Computed values

Compound, Space group, Theory, Result
NaPaNpSe4, "Imma, No. 74", r2SCAN+rVV10, field gradient Vzz (Na) -0.088 ×10²¹ V/m²; field gradient's asymmetry (Na) 0.40; quadrupole coupling size (Na) 0.221 MHz; highest NQR line (Na) 0.114 MHz
LiThPt2Ga2, P-3m1, r2SCAN meta-GGA, field gradient Vzz (Li) 0.01 ×10²¹ V/m²; field gradient Vzz (Th) -13.1 ×10²¹ V/m²; field gradient's asymmetry (Th) 0.00; quadrupole coupling size (Th) 981 MHz; highest NQR line (Th) 294 MHz; field gradient Vzz (Ga) 6.24 ×10²¹ V/m²
TlCaP3O9, "P-6c2, No. 188", r2SCAN meta-GGA, field gradient Vzz (P) -7.64 ×10²¹ V/m²; field gradient's asymmetry (P) 0.87
Ti4Mo, I4/m, r2SCAN meta-GGA, field gradient Vzz (Ti) 1.30 ×10²¹ V/m²; field gradient's asymmetry (Ti) 0.69; quadrupole coupling size (Ti) 7.78 MHz; highest NQR line (Ti) 1.58 MHz; field gradient Vzz (Mo) -3.20 ×10²¹ V/m²; field gradient's asymmetry (Mo) 0.46
Sc3IrAl3Ge2, "P-62m, No. 189", r2SCAN meta-GGA, field gradient Vzz (Sc) -1.63 ×10²¹ V/m²; field gradient's asymmetry (Sc) 0.84; quadrupole coupling size (Sc) 8.67 MHz; highest NQR line (Sc) 1.72 MHz; field gradient Vzz (Al) -2.81 ×10²¹ V/m²; field gradient's asymmetry (Al) 0.58
spinel HgCr2O4, -, r2SCAN+U, field gradient Vzz (Hg) 0.00 ×10²¹ V/m²; field gradient Vzz (Cr) -2.74 ×10²¹ V/m²; field gradient's asymmetry (Cr) 0.00; quadrupole coupling size (Cr) 9.95 MHz; highest NQR line (Cr) 4.98 MHz; field gradient Vzz (O) 2.30 ×10²¹ V/m²
PdIn2Ga3, "P6_3/mmc, No. 194", r2SCAN meta-GGA, field gradient Vzz (Pd) -2.35 ×10²¹ V/m²; field gradient's asymmetry (Pd) 0.00; quadrupole coupling size (Pd) 37.5 MHz; highest NQR line (Pd) 11.2 MHz; field gradient Vzz (In) 1.37 ×10²¹ V/m²; field gradient's asymmetry (In) 0.00
Y2Pt6GaB, "R-3m, No. 166", r2SCAN meta-GGA, field gradient Vzz (Y) 3.84 ×10²¹ V/m²; field gradient's asymmetry (Y) 0.00; field gradient Vzz (Ga) -12.4 ×10²¹ V/m²; field gradient's asymmetry (Ga) 0.00; quadrupole coupling size (Ga) 51.1 MHz; highest NQR line (Ga) 25.5 MHz
SrSn2Bi, "P4/mmm, No. 123", r2SCAN+rVV10, field gradient Vzz (Bi) 61.6 ×10²¹ V/m²; field gradient's asymmetry (Bi) 0.00; quadrupole coupling size (Bi) 629 MHz; highest NQR line (Bi) 105 MHz
RbPb2BiCl8, "P2/m, No. 10", r2SCAN+rVV10, field gradient Vzz (Bi) 6.00 ×10²¹ V/m²; field gradient's asymmetry (Bi) 0.13; quadrupole coupling size (Bi) 61.3 MHz; highest NQR line (Bi) 10.2 MHz
Mg3Rh3Ge, R-3m, r2SCAN meta-GGA, field gradient Vzz (Mg) 2.50 ×10²¹ V/m²; field gradient's asymmetry (Mg) 0.42; quadrupole coupling size (Mg) 12.0 MHz; highest NQR line (Mg) 3.49 MHz; field gradient Vzz (Rh) 4.59 ×10²¹ V/m²; field gradient's asymmetry (Rh) 0.52
La3ScS6, "P2_1/m, No. 11", r2SCAN+rVV10, field gradient Vzz (Sc) -2.54 ×10²¹ V/m²; field gradient's asymmetry (Sc) 0.99; quadrupole coupling size (Sc) 13.5 MHz; highest NQR line (Sc) 2.59 MHz